{"compound": "HfCl₄ adsorbed on α-Al₂O₃(11̄02) fluorinated to 8.2 terminal (μ1) F and 8.2 bridging F per nm²", "system": "molecular adsorption, coverage 0.82 nm⁻²", "method": "RPBE-D3//r2SCAN+rVV10", "remark": "not checked against measurements; partly dissociated, with a bond stretched by over 18%; the surface is metastable, as it has a lower form; at best metastable, as a reacted form is lower in r2SCAN+rVV10; a bond of the surface opens", "adsorption energy E_ads (negative = exothermic) [eV]": -1.29}
{"compound": "EtSH adsorbed on fluorinated wurtzite ZnO(10-10), with 11.9 F per nm²", "system": "molecular adsorption, coverage 0.75 nm⁻²", "method": "ωB97M-V//r2SCAN+rVV10", "remark": "not checked against measurements; the surface is metastable, as it has a lower form; a bond of the surface opens", "adsorption energy E_ads (negative = exothermic) [eV]": -1.10}